Simulation summary

the reaction Co(EtCp)* → Co(cyclo[C(CHCH3)CHCHCHCH])* + H* on Al/Co-terminated CoAl(110) by harmonic transition-state theory on optB88-vdW//rev-vdW-DF2 (remark: the same calculation in rev-vdW-DF2 missed its lab check on barriers; the program warned about an electronic state) → log10(k<sub>1</sub>/s⁻¹), forward step, T = 200 °C 6.8, log10(k<sub>1</sub>/s⁻¹), forward step, T = 300 °C 7.8, log10(k<sub>1</sub>/s⁻¹), forward step, T = 400 °C 8.6, log₁₀(k_−1/s⁻¹), reverse step, per site with θ = 1 for each reacting adsorbate, T = 300 °C 7.2
hydrogen loss from adsorbed CH<sub>3</sub>NCH (CH<sub>3</sub>NCH* → CH<sub>3</sub>NC* + H*) on the Si/Ti-terminated C54-TiSi<sub>2</sub>(131) slab with bulk axes a < b < c by harmonic transition-state theory on optB88-vdW//rev-vdW-DF2 (remark: the same calculation in rev-vdW-DF2 missed its lab check on barriers) → log10(k<sub>1</sub>/s⁻¹), forward step, T = 200 °C 7.0, log10(k<sub>1</sub>/s⁻¹), forward step, T = 300 °C 8.3, log10(k<sub>1</sub>/s⁻¹), forward step, T = 400 °C 9.2, log₁₀(k_−1/s⁻¹), reverse step, per site with θ = 1 for each reacting adsorbate, T = 300 °C 9.9
elementary step *Al(CH3)3F + *RuF4 → *Al(CH3)2F + *Ru(CH3)F4 on the Ru(0001) surface by harmonic transition-state theory on RPBE//rev-vdW-DF2 (remark: a bond is so stretched that an adsorbate may be little more than its pieces; a pose with a barely broken bond is lower; the path may not begin at the reactant's pose; only an estimate, as no saddle converged; a reactant or product has no intact minimum; further bonds break past the saddle) → lg(k<sub>f</sub>/s⁻¹) at 200 °C, site-normalised, unit coverages -2.8, lg(k<sub>f</sub>/s⁻¹) at 300 °C, site-normalised, unit coverages -0.2, lg(k<sub>f</sub>/s⁻¹) at 400 °C, site-normalised, unit coverages 1.7
the reaction Al(CH3)2* + RhCl(CO)2* → Al(CH3)2Cl* + Rh(CO)2* on Rh(111) by harmonic transition-state theory on r²SCAN+rVV10//rev-vdW-DF2 (remark: the same calculation in rev-vdW-DF2 missed its lab check on barriers; the slab's lower magnetic state isn't used) → lg(k<sub>f</sub>/s⁻¹) at 200 °C, site-normalised, unit coverages 7.5, lg(k<sub>f</sub>/s⁻¹) at 300 °C, site-normalised, unit coverages 8.5, lg(k<sub>f</sub>/s⁻¹) at 400 °C, site-normalised, unit coverages 9.1, log₁₀(k_−1/s⁻¹), reverse step, per site with θ = 1 for each reacting adsorbate, T = 300 °C 8.9
surface reaction CNH_ads → CN_ads + H_ads on single-crystal Mo(321) by harmonic transition-state theory on r²SCAN+rVV10//rev-vdW-DF2 (remark: the same calculation in rev-vdW-DF2 missed its lab check on barriers) → log10(k<sub>1</sub>/s⁻¹), forward step, T = 200 °C 4.2, log10(k<sub>1</sub>/s⁻¹), forward step, T = 300 °C 5.8, log10(k<sub>1</sub>/s⁻¹), forward step, T = 400 °C 6.9, log₁₀(k_−1/s⁻¹), reverse step, per site with θ = 1 for each reacting adsorbate, T = 300 °C -3.7
bond-breaking step that turns adsorbed CH<sub>3</sub>C(CH)NH<sub>2</sub> into adsorbed CH<sub>3</sub>C(CH)NH plus hydrogen adatom on Al/Ni-terminated NiAl(110) by harmonic transition-state theory on r²SCAN+rVV10//rev-vdW-DF2 (remark: the same calculation in rev-vdW-DF2 missed its lab check on barriers) → log10(k<sub>1</sub>/s⁻¹), forward step, T = 200 °C 8.5, log10(k<sub>1</sub>/s⁻¹), forward step, T = 300 °C 9.4, log10(k<sub>1</sub>/s⁻¹), forward step, T = 400 °C 10.1, log₁₀(k_−1/s⁻¹), reverse step, per site with θ = 1 for each reacting adsorbate, T = 300 °C 4.0
surface reaction CHCHCHCHC(ads) + O(ads) → CCHCHCHC(ads) + OH(ads) on Ir(111) by harmonic transition-state theory on rev-vdW-DF2 (remark: this method missed its lab check on barriers; a much lower path may exist) → lg(k<sub>f</sub>/s⁻¹) at 200 °C, site-normalised, unit coverages -1.1, lg(k<sub>f</sub>/s⁻¹) at 300 °C, site-normalised, unit coverages 1.4, lg(k<sub>f</sub>/s⁻¹) at 400 °C, site-normalised, unit coverages 3.2, log₁₀(k_−1/s⁻¹), reverse step, per site with θ = 1 for each reacting adsorbate, T = 300 °C 0.8
the reaction SiN(C(CH3)(NCH3))(CH3)* → Me-amd* + Si* on Si-terminated CoSi2(111), Me-amd: N,N'-dimethylacetamidinate by harmonic transition-state theory on rev-vdW-DF2 (remark: this method missed its lab check on barriers) → log10(k<sub>1</sub>/s⁻¹), forward step, T = 200 °C -3.3, log10(k<sub>1</sub>/s⁻¹), forward step, T = 300 °C -0.2, log10(k<sub>1</sub>/s⁻¹), forward step, T = 400 °C 1.9, log₁₀(k_−1/s⁻¹), reverse step, per site with θ = 1 for each reacting adsorbate, T = 300 °C 3.3
elementary step H<sub>2</sub>* + F* → HF* + H* on Al<sub>3</sub>Ti(110) with Al termination by harmonic transition-state theory on r²SCAN+rVV10//rev-vdW-DF2 (remark: the same calculation in rev-vdW-DF2 missed its lab check on barriers; the saddle has no imaginary mode on a rigid slab; DFT didn't follow the whole path) → lg(k<sub>f</sub>/s⁻¹) at 200 °C, site-normalised, unit coverages -3.8, lg(k<sub>f</sub>/s⁻¹) at 300 °C, site-normalised, unit coverages -1.6, lg(k<sub>f</sub>/s⁻¹) at 400 °C, site-normalised, unit coverages 0.0, log₁₀(k_−1/s⁻¹), reverse step, per site with θ = 1 for each reacting adsorbate, T = 300 °C 10.7
bond-breaking step that turns adsorbed Ni(CH<sub>2</sub>CHCH<sub>2</sub>)<sub>2</sub> into adsorbed Ni(CH<sub>2</sub>CHCH<sub>2</sub>)(CH<sub>2</sub>CHCH) plus hydrogen adatom on Ni/Si-terminated NiSi(111) by harmonic transition-state theory on optB88-vdW//rev-vdW-DF2 (remark: the same calculation in rev-vdW-DF2 missed its lab check on barriers) → log10(k<sub>1</sub>/s⁻¹), forward step, T = 200 °C 1.9, log10(k<sub>1</sub>/s⁻¹), forward step, T = 300 °C 3.8, log10(k<sub>1</sub>/s⁻¹), forward step, T = 400 °C 5.2, log₁₀(k_−1/s⁻¹), reverse step, per site with θ = 1 for each reacting adsorbate, T = 300 °C -3.4, log₁₀ of the surface reaction probability per collision from the gas phase at 300 °C 0.0
reaction H2* + F* → HF* + H* on Si-terminated MnP-type RhSi(011) (axes b < a < c) by harmonic transition-state theory on r²SCAN+rVV10//rev-vdW-DF2 (remark: the same calculation in rev-vdW-DF2 missed its lab check on barriers; a lower path, on which other bonds change too, may exist) → lg(k<sub>f</sub>/s⁻¹) at 200 °C, site-normalised, unit coverages -6.5, lg(k<sub>f</sub>/s⁻¹) at 300 °C, site-normalised, unit coverages -3.7, lg(k<sub>f</sub>/s⁻¹) at 400 °C, site-normalised, unit coverages -1.8, log₁₀(k_−1/s⁻¹), reverse step, per site with θ = 1 for each reacting adsorbate, T = 300 °C 7.8
surface reaction CH<sub>3</sub>CH<sub>2</sub>CH<sub>2</sub>CH<sub>2</sub>_ads → CH<sub>3</sub>CH<sub>2</sub>CH<sub>2</sub>CH_ads + H_ads on single-crystal W(110) by harmonic transition-state theory on optB88-vdW//rev-vdW-DF2 (remark: the same calculation in rev-vdW-DF2 missed its lab check on barriers) → log10(k<sub>1</sub>/s⁻¹), forward step, T = 200 °C 9.4, log10(k<sub>1</sub>/s⁻¹), forward step, T = 300 °C 10.0, log10(k<sub>1</sub>/s⁻¹), forward step, T = 400 °C 10.5, log₁₀(k_−1/s⁻¹), reverse step, per site with θ = 1 for each reacting adsorbate, T = 300 °C 4.8